First-principles data

Y₈Ru₃Pt₂ (Cmmm, No. 65) by r2SCAN => mean interband ε2 from 800 to 2500 nm 32
Sr₂Pt₄Ga₃P (P4̄m2, No. 115) by r2SCAN => resistivity times mean free path along worst axis 40.9 ×10⁻¹⁶ Ω m²
PtAg₆Au₈ (R3̄, No. 148) by r2SCAN => resistivity times mean free path along worst axis 16.6 ×10⁻¹⁶ Ω m²
AgCuPtF₆ (P4₂nm, No. 102) by r²SCAN+U => energy above hull 121 meV/atom, density 6.29 g/cm³, formation energy with spin-orbit coupling -1.469 eV/atom
MgZr₂O₅ (Cmcm, No. 63) by r2SCAN => field gradient Vzz (Mg) 0.88 ×10²¹ V/m², field gradient's asymmetry (Mg) 0.32, quadrupole coupling size (Mg) 4.22 MHz, highest NQR line (Mg) 1.24 MHz, field gradient Vzz (Zr) -4.18 ×10²¹ V/m², field gradient's asymmetry (Zr) 0.65
Mg₂Ga (Pnma, No. 62) by r2SCAN => interband ε2 (0.5 eV) 53, interband ε2 (0.75 eV) 32, interband ε2 (1 eV) 34, interband ε2 (1.25 eV) 40, interband ε2 (1.5 eV) 54, interband ε2 (2 eV) 41
SrCu2AlS4 (I-42m) by r2SCAN => nearest neighbours (Al–S) 2.25 Å, nearest neighbours (Cu–S) 2.37 Å, nearest neighbours (Sr–S) 2.99 Å
GdScO₂ (R3̄m, No. 166) by r2SCAN => bulk over shear modulus 2.11, longitudinal sound speed 5.91 km/s, transverse sound speed 3.18 km/s, mean sound speed 3.55 km/s, Debye temperature 408 K, minimum lattice thermal conductivity 1.0 W/(m K)
C₇H₇BrO₂ (P2₁, No. 4) by r²SCAN+rVV10 => electron mass (along b) 2.9 m_e, electron mass (along a) 6.1 m_e, electron mass (normal to the ab plane) 16 m_e
CeCrBO₅ (C2/c, No. 15) by r²SCAN+U => nearest neighbours (B–O) 1.48 Å, nearest neighbours (Cr–O) 1.85 Å, nearest neighbours (Ce–O) 2.11 Å
Y₂AuAl₈ (P4/mmm, No. 123) by r2SCAN => unscreened plasma energy of free electrons 4.69 eV, least unscreened plasma energy over polarisations 3.21 eV, lowest plasmon 14.94 eV, sunlight absorbed by an opaque piece 40 %, daylight through a 10 nm film 16 %, width of hyperbolic range 0.00 eV
K₂LiMnCl₅ (Cmc2₁, No. 36) by r²SCAN+U+rVV10 => electron mass (along a) 17 m_e